a mean-field microkinetic model on r2SCAN+rVV10//rev-vdW-DF2 (worse than guessing on published processes) gives CoCl₂/SiCl₄/H₂ thermal ALD of CoSi₂ (dosed in that order) on Co/Si-terminated CoSi₂(110) (doses: 10 Pa for 2 s then 100 Pa for 10 s then 100 Pa for 10 s, with 5 s purges) (remark: this model missed its lab check; growth may be false or begin too cold, as the functionals may put it too far downhill; growth from the precursor alone may be false; some by-products' volatility is assumed; self-limited growth, off the film's composition) a net growth per cycle (GPC) of Co at 400 °C of 0.61 atoms/nm² and a net growth per cycle (GPC) of Si at 400 °C of 0.034 atoms/nm².
a mean-field microkinetic model on optB88-vdW//rev-vdW-DF2 (worse than guessing on published processes) predicts that thermal atomic layer deposition of Co on Co(0001) with Co[MeC(NMe)2]2 as precursor and H₂O as co-reactant (doses: 10 Pa for 2 s then 100 Pa for 10 s, with 5 s purges, Me-amd: N,N'-dimethylacetamidinate) (remark: this model missed its lab check; the model has no sink for the precursor's carbon, so any that stays limits growth; saturation is unsure, as dense layers rebuild the surface; no growth of Co, with solid C favoured; that may be false, as this functional puts deposition too far uphill) has a net growth per cycle (GPC) of Co at 100 °C of 0.00 atoms/nm² and a net growth per cycle (GPC) of Co at 200 °C of 0.00 atoms/nm².